DFT results

- AlN (aluminum nitride), N-site vacancy (VN), spin-polarized, total moment 0 μB at charge state -1 and 1 μB at charge state -2: HSE06 (remark: the spin is unsure; a lower electronic state was found; such values missed their lab check) spectral width of the emission at T = 0 K (h⁺ capture, initial q = -2) 0.47 eV
- beta-Si3N4, Ag in an interstitial position (Ag_i), spin-polarized, total moment 0 μB at charge state +1 and 1 μB at charge state 0: HISS (remark: such values missed their lab check) spectral width of the emission at T = 0 K (h⁺ capture, initial q = 0) 0.63 eV
- m-HfO2, Mo in an interstitial position (Mo_i), N↑ − N↓ equivalent to 1 μB at q = +3 and 2 μB at q = +2, higher-lying local minimum at q = +3: DD-r²SCAN (remark: the host also self-traps holes; such values missed their lab check) spectral width of the emission at T = 0 K (h⁺ capture, initial q = +2) 0.52 eV
- 4H-SiC in P63mc, Au on Si's site, on the hexagonal site of Si, net spin 1 μB at charge -2 and 0 μB at charge -3: HISS (remark: such values missed their lab check) spectral width of the emission at T = 0 K (h⁺ capture, initial q = -3) 0.34 eV
- GaN (gallium nitride), N-site vacancy (VN), spin-polarized, total moment 1 μB at charge state +2 and 0 μB at charge state +1: HISS (remark: one charge is never the lowest (negative U); such values missed their lab check) photoluminescence linewidth at 0 K for recombination of a conduction-band electron with the defect in charge state +2 0.43 eV
- InGaZnO4 in P2/m, Re on Ga's site, with its cations ordered, net spin 1 μB at charge +3 and 2 μB at charge +2: HISS (remark: such values missed their lab check) photoluminescence linewidth at 0 K for recombination of a conduction-band electron with the defect in charge state +3 0.55 eV
- Si, B in an interstitial position (B_i), spin-polarized, total moment 1 μB at charge state 0 and 0 μB at charge state -1: HISS (remark: one charge is never the lowest (negative U); such values missed their lab check) spectral width of the emission at T = 0 K (h⁺ capture, initial q = -1) 0.16 eV
- cubic Y2O3 in Ia-3, vacancy of O, net spin 1 μB at charge +1 and 0 μB at charge 0: DD-r²SCAN (remark: the host also self-traps holes; such values missed their lab check) spectral width of the emission at T = 0 K (h⁺ capture, initial q = 0) 0.48 eV
- low quartz (SiO2), Br-for-O substitution (BrO), spin-polarized, total moment 1 μB at charge state 0 and 0 μB at charge state -1: HSE06 (remark: such values missed their lab check) spectral width of the emission at T = 0 K (h⁺ capture, initial q = -1) 0.66 eV
- beta-Ga2O3, As-for-O substitution (AsO), O site type: 3 × Ga at mean 1.91 Å, spin polarization 0 μB at q = +3 and 1 μB at q = +2, metastable minimum used for q = +3: DD-r²SCAN (remark: it has rearranged away from the named sites; a lower electronic state was found; one charge is never the lowest (negative U); the host also self-traps holes; such values missed their lab check) spectral width of the emission at T = 0 K (h⁺ capture, initial q = +2) 0.43 eV
- monoclinic ZrO2 in P21/c, vacancy of Zr, net spin 1 μB at charge -1 and 0 μB at charge -2, in a metastable form at charge -1: HISS (remark: one charge is never the lowest (negative U); such values missed their lab check) photoluminescence linewidth at 0 K for recombination of a conduction-band electron with the defect in charge state -1 0.55 eV
- alpha-Al2O3 in No. 167, Os-for-Al substitution (OsAl), N↑ − N↓ equivalent to 1 μB at q = -4 and 2 μB at q = -5, higher-lying local minimum at q = -4: HSE06 (remark: one charge is never the lowest (negative U); the same atoms are lower as another defect; a lower electronic state was found; an unsure charge correction; such values missed their lab check) spectral width of the emission at T = 0 K (h⁺ capture, initial q = -5) 0.61 eV
- HfSiO4 in No. 141, Si-site vacancy (VSi), spin-polarized, total moment 2 μB at charge state 0 and 1 μB at charge state -1: DD-r²SCAN (remark: the same atoms are lower as another defect; such values missed their lab check) photoluminescence linewidth at 0 K for recombination of a conduction-band electron with the defect in charge state 0 0.64 eV, spectral width of the emission at T = 0 K (h⁺ capture, initial q = -1) 0.56 eV
- cubic diamond (C), substitutional Ni (NiC), spin-polarized, total moment 3 μB at charge state -1 and 2 μB at charge state -2: HISS (remark: such values missed their lab check) photoluminescence linewidth at 0 K for recombination of a conduction-band electron with the defect in charge state -1 0.21 eV, spectral width of the emission at T = 0 K (h⁺ capture, initial q = -2) 0.24 eV
- A-type La2O3, Zr-for-La substitution (ZrLa), N↑ − N↓ equivalent to 0 μB at q = +1 and 1 μB at q = 0, higher-lying local minimum at q = +1: HISS (remark: the host also self-traps holes; such values missed their lab check) spectral width of the emission at T = 0 K (h⁺ capture, initial q = 0) 0.52 eV
- HfZrO4 (hafnium zirconium oxide) in No. 7, Cu-for-Hf substitution (CuHf), spin-polarized, total moment 3 μB at charge state 0 and 2 μB at charge state -1: HISS (remark: the same atoms are lower as another defect; the spin is unsure; a lower electronic state was found; such values missed their lab check) photoluminescence linewidth at 0 K for recombination of a conduction-band electron with the defect in charge state 0 0.46 eV
- zincblende SiGe, C in an interstitial position (C_i), ordered compound, not a random alloy, M_tot(q = +1) = 1 μB, M_tot(q = 0) = 0 μB: DD-r²SCAN (remark: such values missed their lab check) photoluminescence linewidth at 0 K for recombination of a conduction-band electron with the defect in charge state +1 0.13 eV, spectral width of the emission at T = 0 K (h⁺ capture, initial q = 0) 0.12 eV
- GaAs (gallium arsenide), Ti-for-Ga substitution (TiGa), spin-polarized, total moment 0 μB at charge state +1 and 1 μB at charge state 0: r²SCAN (remark: such values missed their lab check) photoluminescence linewidth at 0 K for recombination of a conduction-band electron with the defect in charge state +1 0.11 eV, spectral width of the emission at T = 0 K (h⁺ capture, initial q = 0) 0.11 eV